Simulation summary

DFT-LDA predicts that a 5-layer stack of WSe2 in AbA CaC AbA BcB CaC stacking (site order: bottom to top, uppercase = anion) (remark: not checked against measurements) has a van der Waals gap between the facing atomic planes of layers 1 and 2 from the bottom of 3.082 Å, a van der Waals gap between the facing atomic planes of layers 2 and 3 from the bottom of 3.089 Å, a van der Waals gap between the facing atomic planes of layers 3 and 4 from the bottom of 3.086 Å and a van der Waals gap between the facing atomic planes of layers 4 and 5 from the bottom of 3.079 Å. r2SCAN-D4//ωB97X-D3(BJ) gives the gas-phase dissociation SbOBr3 → SbBr3 + O (remark: not checked against measurements) a BDE(0 K) of 2.49 eV. r2SCAN+rVV10 on rescaled r2SCAN geometries gives diffusion of interstitial Cl in ditantalum nitride (Ta2N) (space group P-31m) (at the energy minimum Cl displaces one N atom and sits on its lattice site) (remark: not checked against measurements; the lowest interstitial has a host atom off its site, which may take a high barrier to reach; the small cell strains the saddle, raising its energy; reaching this path from the most stable site may cost more) a migration energy for three-dimensional diffusion excluding zero-point energy of 2.02 eV and a 3D diffusion barrier with r2SCAN zero-point correction of 2.01 eV. a collision-limit estimate on PBE0-D3(BJ) gives the gas-phase reaction ZrCl3(hfac) → ZrCl3 + hfac (hfac: hexafluoroacetylacetonato) (remark: not checked against measurements) a log10 of the upper limit to the high-pressure-limit rate constant (s⁻¹) at 200 °C of -32.8, a log10 of the upper limit to the high-pressure-limit rate constant (s⁻¹) at 300 °C of -23.5 and a log10 of the upper limit to the high-pressure-limit rate constant (s⁻¹) at 400 °C of -16.9. ωB97M-V/C-PCM//B3LYP-D4 predicts that the aqueous cleavage of the Si-O bond of SiF3-OH by acid hydrolysis with H3O⁺ (3 further explicit waters, etchant at 1 mol/L, associative path) (remark: this method missed its lab check; probably too high, as the hydronium must stay beside the bond) has a largest free energy barrier at 25 °C measured from the reactants or any preceding minimum of 87.4 kJ/mol and a common logarithm of the transition-state theory (TST) rate per bond per second in 1 molar etchant at 25 °C of -2.5. r2SCAN meta-GGA gives a C-for-O substitution neighboring a Mo-for-In substitution in bixbyite indium(III) oxide (space group Ia-3) (charge state +3, C1 symmetry) a carbon–oxygen bond distance in the defect center of 1.328 Å and a net spin magnetic moment of 0 μB. HSE06 hybrid DFT gives near-interface trivalent silicon (two N back bonds, one O back bond), Si2N2O on Si(001) (3.4 Å into the amorphous Si2N2O from interface 2, total charge +1, reaction: Si-H + H on an anion → bare Si + H2) (remark: one path at one site in one model; the bonds that change differ from those named; the reactants have a lower arrangement; not checked against measurements) an energy of the reaction's starting structure, taking an isolated uncharged dangling bond plus free H2 plus a hole at the silicon valence-band top as zero of -0.74 eV. HSE06 on r2SCAN geometries gives an O atom (bonded to 1 In and 2 Ga at 1.83 to 2.10 Å) in amorphous InGaO_x (In/Ga = 1/1) (melt-quench model no. 1, without defects) (remark: such values missed their lab check; a learned potential made the glass) a ¹⁷O quadrupolar coupling constant C_Q of 3.48 MHz. transition-state theory on optB88-vdW//r2SCAN+rVV10 gives the reaction HfCp(NMe2)3 → Hf(C5H5)(NMe2)2* + NMe2* (HfCp(NMe2)3 = (cyclopentadienyl)tris(dimethylamido)hafnium) at a full inhibitor layer of 1,3-dimethylimidazol-2-ylidene (bound by IMe → C5H7N2* + ½ H2; 3.4 per nm²) on clean Cu(111) surface (surface cell area 1.48 nm², p = 10 Pa) (remark: not checked against measurements; a surface atom is drawn up, over an unknown barrier; from a constrained structure, not a true saddle; the final products' energy is unknown; with estimated vibrations) a log10 of the net turnover frequency in s⁻¹ at 150 °C, neglecting competing reactions of -31.5, a log10 of the net turnover frequency in s⁻¹ at 250 °C, neglecting competing reactions of -26.5 and a log10 of the net turnover frequency in s⁻¹ at 350 °C, neglecting competing reactions of -23.1. optB88-vdW//r2SCAN+rVV10 gives the reaction RuO4 → RuO3* + O* at a full inhibitor layer of trimethoxy(propyl)silane (bound by Si(nPr)(OMe)3 → SiC5H13O2* + CH3O*; 1.7 per nm²), less one molecule per cell, on clean TiN(100) (A = 1.78 nm² per cell) (remark: not checked against measurements; from a constrained structure, not a true saddle; its electronic state is in doubt) an ETS relative to the separated reactants of -7.52 eV and a shift of the transition-state energy by the inhibitor, inhibited less uninhibited surface, each at its best site of -1.45 eV. ωB97M-V//ωB97X-D3(BJ) predicts that MoF3⁻(g) → MoF2(g) + F⁻(g) (remark: not checked against measurements; a ground state's spin is unsure) has a ΔE_diss(0 K) of 3.30 eV. transition-state theory on rev-vdW-DF2 on r2SCAN+rVV10 geometries gives one Ar atom in amorphous TiO2 (remark: not checked against measurements; a learned potential made the glass; uncertain by an order of magnitude or more; a real film may be far more permeable; in some cells the gas only turns or shifts at the saddle, or the barrier is only a lower bound for its path, or a lower path may be missing, or what the saddle joins is unconfirmed, or the top is approximate, as no saddle converged) a decadic logarithm of the gas permeability coefficient in mol/(m s Pa), low-concentration limit, 25 °C, median of 5 model cells of -83.6, a decadic logarithm of the gas permeability coefficient in mol/(m s Pa), low-concentration limit, 200 °C, median of 5 model cells of -57.9 and a decadic logarithm of the gas permeability coefficient in mol/(m s Pa), low-concentration limit, 400 °C, median of 5 model cells of -44.9.